Crystal	Symmetry	Functional	C44 [GPa]
In4NP2As	R3m	PET-OMat-S+D3(BJ) (machine-learned potential)	24.02